DFT results

Crystal & System & Theory & Remark & Result \\
\hline
amorphous oxide of In and Ga in the atomic ratio 1:1 & O atom (of a hydroxyl; neighbours In at 2.16 Å (which has 5 O), In at 2.36 Å (6 O); H at 0.976 Å; 0.98 Å from the defect) at interstitial H (charge +1; as a hydroxyl; nearest metals In at 2.6 Å, In at 2.6 Å, In at 3.0 Å, In at 3.4 Å and In at 3.4 Å) & LAK on r2SCAN geometries & such values missed their lab check; a learned potential made the glass & ¹⁷O quadrupolar coupling constant C_Q -6.50 MHz; quadrupolar asymmetry parameter η$_{Q}$ 0.54 \\
amorphous In-Zn oxide (In:Zn = 1:3) & O atom (bonded to 4 Zn; 2.98 Å from the defect) at an O vacancy (charge +2; the missing O was bonded to 1 In and 3 Zn; nearest metals Zn at 2.4 Å, In at 2.4 Å, Zn at 2.5 Å, Zn at 2.7 Å and Zn at 2.9 Å) & r²SCAN & such values missed their lab check; a learned potential made the glass & ¹⁷O quadrupolar coupling constant C_Q -1.80 MHz; quadrupolar asymmetry parameter η$_{Q}$ 0.78 \\
amorphous oxide of In and Ga in the atomic ratio 1:5 & O atom (bonded to 1 In and 3 Ga at 1.87 to 2.29 Å), undefected host, quenched structure no. 8 & HSE06 on r2SCAN geometries & such values missed their lab check; a learned potential made the glass & ¹⁷O quadrupolar coupling constant C_Q -3.39 MHz \\
amorphous oxide of In and Ga in the atomic ratio 3:1 & O atom (bonded to 2 In and 1 Ga; 3.97 Å from the defect) at interstitial H (charge -1; as H on metal; nearest metals Ga at 1.6 Å, Ga at 2.9 Å, In at 2.9 Å, In at 3.0 Å and Ga at 3.2 Å) & r²SCAN & such values missed their lab check; a learned potential made the glass; usually not the lowest form at this charge & ¹⁷O quadrupolar coupling constant C_Q 5.31 MHz; quadrupolar asymmetry parameter η$_{Q}$ 0.41 \\
low-density non-crystalline InGaZnO$_{4}$ (mass density 5.53 g/cm³) & O atom (bonded to 1 In, 1 Ga and 1 Zn; 3.35 Å from the defect) at an O vacancy (charge +2; the missing O was bonded to 1 In, 1 Ga and 2 Zn; nearest metals Zn at 1.5 Å, Ga at 2.3 Å, In at 2.4 Å, Ga at 3.2 Å and Zn at 3.3 Å) & r²SCAN & such values missed their lab check; a learned potential made the glass & ¹⁷O quadrupolar coupling constant C_Q 4.21 MHz; quadrupolar asymmetry parameter η$_{Q}$ 0.74 \\
amorphous 3:2:1 indium-gallium-zinc oxide & O atom (bonded to 1 In and 1 Ga; to 2 In and 1 Ga without the defect; 1.60 Å from the defect) at interstitial H (charge -1; as a hydroxyl; nearest metals Ga at 2.3 Å, Ga at 2.5 Å, In at 2.6 Å, In at 3.1 Å and In at 3.2 Å) & HSE06 on r2SCAN geometries & such values missed their lab check; a learned potential made the glass; metals trap two of the electrons, and in HSE06 such forms are almost never as stable as charge +1; includes a lasting rearrangement of the glass & ¹⁷O quadrupolar coupling constant C_Q 4.64 MHz \\
amorphous 2:3:1 indium-gallium-zinc oxide & O atom (bonded to 1 In and 2 Ga; 2.70 Å from the defect) at an O vacancy holding one H (charge +1; as H on metal; the missing O was bonded to 2 In and 2 Ga; nearest metals Ga at 1.9 Å, Ga at 2.4 Å, In at 2.4 Å, In at 2.8 Å and In at 3.4 Å) & HSE06 on r2SCAN geometries & such values missed their lab check; a learned potential made the glass & ¹⁷O quadrupolar coupling constant C_Q 4.94 MHz \\
amorphous 1:2:1 indium-gallium-zinc oxide & O atom (bonded to 1 In, 1 Ga and 2 Zn; 2.85 Å from the defect) at interstitial H (charge +1; as a hydroxyl; nearest metals Ga at 2.4 Å, Zn at 2.6 Å, Ga at 2.7 Å, Ga at 3.3 Å and In at 3.4 Å) & LAK on r2SCAN geometries & such values missed their lab check; a learned potential made the glass & ¹⁷O quadrupolar coupling constant C_Q 2.78 MHz \\